First-principles data

Zr6CON [P4_2nm, No. 102] / r²SCAN / electrons per atom (filled shells, N 2p): 4.1 / band centre from the Fermi level (filled shells, N 2p): -4.90 eV
ScPd5Al2 [I4/mmm, No. 139] / r²SCAN / elastic constant (C11): 237 GPa / elastic constant (C12): 124 GPa / elastic constant (C13): 128 GPa / elastic constant (C33): 228 GPa / elastic constant (C44): 92.8 GPa / elastic constant (C66): 83.4 GPa
MgHfRh2Ga2 [P-3m1, No. 164] / r²SCAN / quadrupole coupling size (Hf): 574 MHz / highest NQR line (Hf): 123 MHz / field gradient Vzz (Rh): 10.9 ×10²¹ V/m² / field gradient's asymmetry (Rh): 0.00 / field gradient Vzz (Ga): 12.6 ×10²¹ V/m² / field gradient's asymmetry (Ga): 0.00
MgTaB4 [P6/mmm] / r²SCAN / energy of formation: -0.5 eV per atom
Co2Fe3Cr(PO4)6 [R3] / r2SCAN+U / mean Bader basin volume (Co): 10.5 Å³ / mean Bader basin volume (Fe): 7.4 Å³ / mean Bader basin volume (Cr): 6.7 Å³ / mean Bader basin volume (P): 2.8 Å³ / mean Bader basin volume (O): 14.9 Å³
RaCo2F6 [P-31m, No. 162] / r2SCAN+U / site moments (Co): 2.65 μB / site moments (F): 0.05 μB
Cr2Ni6Pd [C2/m, No. 12] / r²SCAN / states at the Fermi level per eV per atom of its element (Cr 3d): 0.96 / states at the Fermi level per eV per atom of its element (Ni 3d): 1.11 / states at the Fermi level per eV per atom of its element (Pd 4d): 0.46
ZrTaRh2 [Amm2, No. 38] / r²SCAN / field gradient Vzz (Zr): 5.42 ×10²¹ V/m² / field gradient's asymmetry (Zr): 0.26 / quadrupole coupling size (Zr): 23.1 MHz / highest NQR line (Zr): 6.83 MHz / field gradient Vzz (Ta): 3.60 ×10²¹ V/m² / field gradient's asymmetry (Ta): 0.77
HfRhAl [Pnma, No. 62] / r²SCAN / states at Fermi level with spin-orbit coupling: 0.47 per eV per atom / cohesive energy with spin-orbit coupling: 5.87 eV/atom
RhGa2Al6 [P-62m, No. 189] / r²SCAN / bulk modulus: 91 GPa
ScFe2Pd9 [P4/mmm, No. 123] / r2SCAN + spin-orbit coupling / magnetic anisotropy constant: -0.077 MJ/m³ / magnetic anisotropy energy: -0.043 meV per magnetic atom / spin magnetisation: 0.57 T
NaCdPSe4 [I-4, No. 82] / r2SCAN + spin-orbit coupling / valence spin splitting: 8 meV / valence spin splitting coefficient α: 0.14 eV Å / conduction spin splitting: 0.00 meV
huntite-type erbium ferroborate [R32, No. 155] / r2SCAN+U / distance to the next valence band of its spin: 0.12 eV
Y4SnN3 [P6_3/mmc, No. 194] / HSE06 / calculated band gap: 0.0 eV
Y2Ir5InSi2 [P4/mbm] / r²SCAN / states at the Fermi level per eV per atom of its element (Y 4d): 0.30 / states at the Fermi level per eV per atom of its element (Ir 5d): 0.22 / states at the Fermi level per eV per atom of its element (In 5s): 0.053 / states at the Fermi level per eV per atom of its element (In 5p): 0.11 / states at the Fermi level per eV per atom of its element (Si 3p): 0.11
La2NiRh3Sb4 [P-4m2, No. 115] / r²SCAN / states at the Fermi level per eV per atom of its element (La 5d): 0.68 / states at the Fermi level per eV per atom of its element (La 4f): 0.12 / states at the Fermi level per eV per atom of its element (Ni 3d): 0.83 / states at the Fermi level per eV per atom of its element (Rh 4d): 0.59 / states at the Fermi level per eV per atom of its element (Sb 5s): 0.072 / states at the Fermi level per eV per atom of its element (Sb 5p): 0.33